Within PBEsol, YScInN₃ (space group No. 156) (biaxial ε∥ = +0.8%, (10-10) plane) is found to have a volume of 12.8 Å³/atom.